Simulation summary

We ran HSE06-D3(BJ)//r2SCAN+rVV10 on the reaction O-H* + Ru(EtCp)2 → O-Ru(EtCp)* + EtCpH (Ru(EtCp)2 = bis(ethylcyclopentadienyl)ruthenium) on aminated monoclinic HfO2(001), with 3.8 bridging NH2 and 3.8 bridging OH per nm² (1.06 nm² cell) (remark: not checked against measurements; the slab has a lower form) and found that its reaction energy (from the separated reactants to the adsorbed products) is 0.61 eV, its reaction energy (from the separated reactants to the separated products) is 1.44 eV and its desorption energy of the gaseous product is 0.83 eV. When the reaction [C2H6N]* + Ru(tmm)(CO)3 → [C2H6N]Ru(tmm)(CO)2* + CO (Ru(tmm)(CO)3 = tricarbonyl(trimethylenemethane)ruthenium) at a full inhibitor layer of (dimethylamino)trimethylsilane (bound by SiMe3(NMe2) → SiC3H9* + C2H6N*; 0.7 per nm²) on dried amorphous SiO2, with strained, exposed Si and 1.4 free OH per nm² (1.45 nm² cell) is calculated with optB88-vdW//r2SCAN+rVV10 (remark: not checked against measurements; one patch of a glass that a learned potential made; the slab has a lower form), the reaction energy (from the separated reactants to the adsorbed products) is 1.02 eV and the reaction energy (from the separated reactants to the separated products) is 1.25 eV. When the reaction RuCpEt(CO)2 → Ru(C5H5)(CO)2* + Et* (RuCpEt(CO)2 = dicarbonyl(cyclopentadienyl)(ethyl)ruthenium) at a full inhibitor layer of bis(dimethylamino)dimethylsilane (bound by SiMe2(NMe2)2 → SiC4H12N* + C2H6N*; 1.1 per nm²), less one molecule per cell, on clean TiN(100) (in-plane cell area 1.78 nm²) is calculated with r2SCAN+rVV10 (remark: not checked against measurements), the reaction energy (from the separated reactants to the adsorbed products) is -2.00 eV. When the reaction MoF6 → MoF5* + F* at a full inhibitor layer of aniline (bound by aniline → C6H6N* + ½ H2; 2.7 per nm²), less one molecule per cell, on W(110) (clean surface) (in-plane cell area 1.48 nm²) is calculated with r2SCAN+rVV10 (remark: not checked against measurements), the reaction energy (from the separated reactants to the adsorbed products) is -4.87 eV. We ran r2SCAN+rVV10 on the reaction [C4H10O3P]* + Ru(tmm)(CO)3 → [C4H10O3P]Ru(tmm)(CO)2* + CO (Ru(tmm)(CO)3 = tricarbonyl(trimethylenemethane)ruthenium) at a full inhibitor layer of butylphosphonic acid (bound by BuPO3H2 + OH* → PC4H10O3* + H2O; 3.4 per nm²) on amorphous MoO₃, OH coverage 4.1 nm⁻² (native MoOx model) (in-plane cell area 1.46 nm²) (remark: not checked against measurements; one patch of a glass that a learned potential made) and found that its reaction energy (from the separated reactants to the adsorbed products) is 1.13 eV and its reaction energy (from the separated reactants to the separated products) is 1.27 eV. We ran r2SCAN+rVV10 on the reaction [O]* + MoO2Cl2 → Cl* + [O]MoO2Cl* at a full inhibitor layer of pivalic acid (bound by tBuCOOH → C5H9O* + O* + ½ H2; 2.6 per nm²) on Mo(110) (clean surface) (in-plane cell area 1.54 nm²) (remark: not checked against measurements; what leaves is a radical) and found that its reaction energy (from the separated reactants to the separated products) is 3.02 eV. When the reaction MoO2(acac)2 → MoO(acac)2* + O* (MoO2(acac)2 = bis(acetylacetonato)dioxomolybdenum) on Cu(111) (clean surface) (in-plane cell area 1.48 nm²) is calculated with RPBE//r2SCAN+rVV10 (remark: not checked against measurements), the reaction energy (from the separated reactants to the adsorbed products) is 2.26 eV. When the reaction Si-H* + Ge2H6 → Si-GeH2(GeH3)* + H2 on Si(110), with one H on each top Si atom (1.25 nm² cell) is calculated with r2SCAN+rVV10 (remark: not checked against measurements), the reaction energy (from the separated reactants to the adsorbed products) is -0.33 eV, the reaction energy (from the separated reactants to the separated products) is -0.29 eV and the desorption energy of the gaseous product is 0.04 eV. We ran ωB97M-V//r2SCAN+rVV10 on the reaction N-H* + Hf(NMe2)4 → N-Hf(NMe2)3* + HNMe2 (Hf(NMe2)4 = tetrakis(dimethylamido)hafnium) at a full inhibitor layer of benzoic acid (bound by PhCOOH + NH2* → C7H5O2* + NH3; 4.3 per nm²), less one molecule per cell, on a-Si₃N₄ with an areal density of 4.3 per nm² for NH₂ and 4.3 per nm² for NH (in-plane cell area 1.16 nm²) (remark: not checked against measurements; its edge-sharing tetrahedra may be unusually reactive; one patch of a glass that a learned potential made; the slab has a lower form) and found that its reaction energy (from the separated reactants to the adsorbed products) is 1.78 eV and its reaction energy (from the separated reactants to the separated products) is 0.43 eV. We ran r2SCAN+rVV10 on the reaction RuCpEt(CO)2 → C9H9O2Ru* + H* (by C-H scission, with the H going to the surface's N; RuCpEt(CO)2 = dicarbonyl(cyclopentadienyl)(ethyl)ruthenium) on distorted cubic TaN(100), bare (in-plane cell area 1.54 nm²) (remark: not checked against measurements; a structure isn't fully relaxed; the ideal slab's distortion is peculiar to this cell) and found that its reaction energy (from the separated reactants to the adsorbed products, with the surface annealed) is -2.42 eV. We ran r2SCAN+rVV10 on the reaction Hf(NMe2)4 → C8H23HfN4* + H* (by C-H scission; Hf(NMe2)4 = tetrakis(dimethylamido)hafnium) at a full inhibitor layer of (dimethylamino)dimethyl(octyl)silane (bound by SiMe2(nOct)(NMe2) → SiC12H28N* + ½ H2; 1.9 per nm²), less one molecule per cell, on Ru(0001) (clean surface) (in-plane cell area 1.57 nm²) (remark: not checked against measurements; the inhibitors move aside, over an unknown barrier; the reference layer relaxed to a lower form) and found that its reaction energy (from the separated reactants to the adsorbed products) is -1.07 eV.